DFT results

* CuF6V (space group P-1): r2SCAN+U ΔHf -2.59 eV atom⁻¹
* (001)-oriented Mo4O15Pr2 surface (space group P-1): r2SCAN surface energy γ 0.61 J/m2